Q: What does rev-vdW-DF2 give for MoI4* on Si-terminated tetragonal MoSi2(112) with Mo* preadsorbed at 19.4 nm⁻² (surface cell area 1.24 nm²) (remark: the surface itself rearranges; the layer rearranges into a lower form than its reference; an adsorbed state may be short-lived; it may split as it lands)?
A: The shortest adsorbate-surface Mo-Mo bond length is 2.36 Å, the shortest I–Mo bond length between adsorbate and surface is 2.78 Å and the d_max(Mo-I) within the adsorbate is 3.07 Å.

Task: estimate the rev-vdW-DF2 result for MoF6 adsorbed on Mo(321) already carrying 7.2 CO adsorbates per square nanometre (surface cell area 1.11 nm²) (remark: the layer rearranges into a higher form than its reference, and a lower one may exist; an adsorbed state may be short-lived).
Answer: shortest adsorbate-surface Mo-Mo bond length 3.43 Å, shortest F–Mo bond length between adsorbate and surface 2.11 Å and d_max(Mo-F) within the adsorbate 2.18 Å